Computed values

When cubic Mg6GeO8 in Fm-3m is calculated with r²SCAN, the atomic volume is 9.9 Å³ per atom.